DFT results

| Formula | Space group | System | Method | Remark | Result |
|---|---|---|---|---|---|
| reaction Ru(Me-amd)2(CO)2* → Ru(Me-amd)(CO)2* + Me-amd* on Ru(0001) precovered with 1.9 Me-amd per nm² | - | 1.59 nm² cell, Me-amd: N,N'-dimethylacetamidinate | rev-vdW-DF2 | this method missed its lab check on clean surfaces' barriers | activation barrier from the adsorbed reactant 0.43 eV; energy of the transition state relative to the gas-phase reactant -3.01 eV |
| MeCpPtMe3/Cu(100) (clean surface) | - | associative (non-dissociative) adsorption at 0.99 nm⁻² | r2SCAN+rVV10 | partly dissociated, with a bond stretched by over 18% | shortest bond from adsorbate Pt to surface Cu 2.61 Å; shortest bond from adsorbate C to surface Cu 2.17 Å; largest change in Pt-C bond length on adsorption 2.186 Å; largest change in C-C bond length on adsorption 0.066 Å; largest change in C-H bond length on adsorption 0.018 Å |
| rutile GeO₂ (P42/mnm) with Ce/(Ce+Ge) = 4.17% (1.5×10²¹ cm⁻³) | - | periodic neutral doping, host r2SCAN lattice, site symmetry 2/m 2/m 2/m, without spin-orbit coupling | TASK on r2SCAN geometries | not checked against measurements; another form is close in energy, and other methods may prefer it | shift of the valence band edge on doping (aligned at the host's cores) 0.005 eV; spectral weight kept by the valence band edge 95 %; share of the valence band edge on Ce 0.0 %; shift of the conduction band edge on doping (aligned at the host's cores) 0.264 eV; spectral weight kept by the conduction band edge 89 %; share of the conduction band edge on Ce 0.2 % |
| an intermediate of the gas-phase protolysis TiCpCl3 + N2H4 → Ti(NH2NH)CpCl2 + HCl | - | singlet, whose only reacting bonds are the old H-N and the new Ti-N | ωB97M-V//ωB97X-D3(BJ) | not checked against measurements | enthalpy at 298 K relative to the separated reactants -23.1 kJ/mol |
| Br-terminated Si(111) (one Br per surface Si atom) | - | etch step (*Si)3SiBr + HF(g) → (*Si)2SiBrF + *SiH (HF breaking the Si-Si back bond), A_cell = 1.15 nm² | r2SCAN+rVV10 | - | zero-point correction to the adsorption energy before reaction 0.03 eV |
| m-HfO₂ | - | carbon–lanthanum complex (CO–LaHf), 4-fold Hf-coordinated O site, mean distance 2.20 Å, total magnetic moment 0 μB for q = -1 and 1 μB for q = -2, metastable configuration for q = -2 | r2SCAN | a lower electronic state was found; other motions may carry the capture; the host also self-traps holes; from an extrapolated curve; such barriers missed their lab check, and real ones can be far lower | Marcus capture barrier (hole capture at charge -2) 0.08 eV |
| amorphous HfO₂ on single-layer WS₂ | - | S atom (bonded to 3 W at 2.37 to 2.38 Å; 3.2 Å from the defect's centre; 1.4 Å into the monolayer WS2 from the other interface) at an S vacancy (charge -1; spin moment 1 μB; 1.5 Å into the monolayer WS2 from the interface) in a stack | r2SCAN ΔSCF on HSE06+D3(BJ) geometries | atoms' shifts narrowly missed their lab check; one small model of the interface; the mean of any spin-split line | core-level S 2p binding-energy shift (relative to the mean line inside the monolayer WS2 without the defect) -0.57 eV |
| BP | F-43m | N on P's site at the P core of the 30° Shockley partial, Burgers vector 1/6⟨112⟩, line along ⟨110⟩, glide plane (111), core structure: glide set, with its core atoms paired along the line, one defect per 12.8 Å of line | r2SCAN | this method missed its lab check in Si | binding energy to the dislocation (positive if they attract, charge 0) 0.73 eV |
| amorphous 2:3:1 indium-gallium-zinc oxide | - | O atom (neighbours Ga at 1.94 Å (which has 5 O), Ga at 1.95 Å (5 O), Ga at 2.15 Å (5 O), In at 2.18 Å (5 O); 2.49 Å from the defect) at an O vacancy (charge 0; the missing O was bonded to 1 In and 2 Ga; nearest metals Ga at 1.5 Å, Ga at 1.5 Å, In at 2.3 Å, Ga at 2.7 Å and Ga at 3.5 Å) | r2SCAN with half a core hole | such values missed their lab check; a learned potential made the glass | shift of the onset of the O K-edge absorption (relative to the same atom without the defect) -0.68 eV; shift of the centroid of the O K-edge absorption (relative to the same atom without the defect) 0.17 eV |
| Sn_5/1T-PtSe₂ (monolayer) | - | lowest total energy among the structures sampled, no cluster-surface reaction | r2SCAN+rVV10 | this method missed its lab check | binding energy per atom against isolated adatoms (positive if bound) 1.09 eV; binding energy per atom against free atoms (positive if bound) 2.72 eV; energy to split into adsorbed clusters of 3 and 2 atoms 1.77 eV |
| alpha-quartz SiO₂ | P3₂21, No. 154 | aluminum–fluorine complex (Al_Si–Fᵢ), net magnetization 1 μB (q = -1), 0 μB (q = -2) | HISS | it has rearranged away from the named sites; the pair isn't bound at some charges; such values missed their lab check | vertical emission energy if radiative (electron capture at charge -1) 2.70 eV; vertical photoionization energy (electron release from charge -2) 6.59 eV; vertical emission energy if radiative (hole capture at charge -2) 2.39 eV; vertical photoionization energy (hole release from charge -1) 6.28 eV |
| amorphous In-Zn-O with In:Zn = 2:1 | - | In atom (bonded to 6 O; to 5 O without the defect; 3.51 Å from the defect) at interstitial H (charge -1; as H on metal; nearest metals Zn at 1.7 Å, In at 1.9 Å, In at 2.7 Å, In at 3.1 Å and In at 3.2 Å) | LAK on r2SCAN geometries | such values missed their lab check, which had only other elements; a learned potential made the glass; usually not the lowest form at this charge | quadrupole coupling C_Q of ¹¹⁵In -197 MHz |